Calculated properties

ordered Hf$_{0.5}$Ti$_{0.5}$Si$_{0.5}$Ge$_{0.5}$ in Pm, arsenic incorporated on the germanium sublattice (As$_\text{Ge}$) (9-fold site), x_As = 12.5% by GGA-PBEsol → unit-cell parameter a 5.149 Å, b 3.752 Å, unit-cell parameter c 6.721 Å, mean dopant-site bond length (CN = 9) 2.707 Å, atomic volume change ΔΩ/Ω$_{0}$ 0.016 %
V$_{2}$CoSe$_{4}$ in C2/m by GGA-PBEsol → calculated E$_{g}$ 0.0 eV
ordered Sn$_{0.25}$Ge$_{0.25}$Si$_{0.5}$O$_{2}$ in P1 by GGA-PBE → electron effective mass 0.79 m0
PtLaSb in F-43m by GGA-PBEsol → unit-cell parameter a 6.765 Å
ScAgP2S6 in P-31c, sheet, 1 layer by PBE+D3(BJ) → cleaving energy 0.3 J/m2
MoNbN$_{2}$ in P-6m2 by LDA → density of states N(E) averaged over approximately E$_{F}$ ± 0.2 eV 0.465 states/eV per atom, mean magnitude of the group velocity on the Fermi surface 3.800 10⁵ m/s
α-bismuth triselenide, sheet, number of layers: 3 by LDA → IP 5.6 eV
Ni$_{2}$ThB$_{2}$C in I4/mmm, iron incorporated on the nickel sublattice (Fe$_\text{Ni}$), substituted fraction x = 1/10 by r²SCAN+rVV10 → substitutional energy 0.8 eV